Computed values

AuPuBr4 in C2/c; r²SCAN+rVV10; energy above the convex hull: 105 meV atom⁻¹; cohesive energy per atom: 3.46 eV/atom; crystal density: 6.29 g/cm^3; ΔHf (incl. SOC): -1.190 eV/atom
tetragonal AcAuGa₆ in P4/mmm, tetragonal; r2SCAN; orbital-resolved DOS at EF for Ac 6d (eV⁻¹ per Ac atom): 0.24; orbital-resolved DOS at EF for Ac 5f (eV⁻¹ per Ac atom): 0.11; orbital-resolved DOS at EF for Au 5d (eV⁻¹ per Au atom): 0.057; orbital-resolved DOS at EF for Ga 4s (eV⁻¹ per Ga atom): 0.053; orbital-resolved DOS at EF for Ga 4p (eV⁻¹ per Ga atom): 0.16
monoclinic CaLa₄Ru in P2₁/m, monoclinic; r2SCAN; net magnetization: 0.05 μ_B/atom
rhombohedral BaNiCo₃O₈ in R-3m, rhombohedral; r²SCAN+U; fractional change in magnetic moment per fractional change in volume: 2.48; bulk modulus −V(∂P/∂V): 73.6 GPa
Sr3In2Bi4 in Pnnm; r²SCAN+rVV10; density of states at the Fermi level: 0.017 per eV per atom
tetragonal SrMg₄Au₂ in P4₂/mnm, tetragonal; r2SCAN; Au 5d electron count per atom (filled states): 9.8; gold 5d band centre (filled states only, Fermi level at zero): -5.01 eV
tetragonal Ti₂Co₂Au in P4/mbm, tetragonal; r2SCAN; net magnetization: 0.00 μ_B/atom
NpBrCl2 in Cc; r²SCAN+U; volume magnetization μ0M: 0.33 T
Rb2CdThS4 in P2/m; r²SCAN+rVV10; atomic volume: 27.6 Å³ per atom
molybdenite (molybdenum disulphide) in P6₃/mmc, hexagonal; GW (G0W0@r²SCAN); computed band gap: 1.42 eV
triclinic C₆H₁₄S₂Te in P-1, triclinic; r²SCAN+rVV10; effective mass of electrons: 1.30 mₑ
triclinic AgCuPd₂F₈ in P-1, triclinic; r2SCAN; elastic modulus c44: 16.5 GPa; elastic modulus c55: 39.3 GPa; elastic modulus c66: 16.4 GPa; elastic modulus c14: -6.7 GPa; elastic modulus c15: -1.5 GPa; elastic modulus c16: -6.0 GPa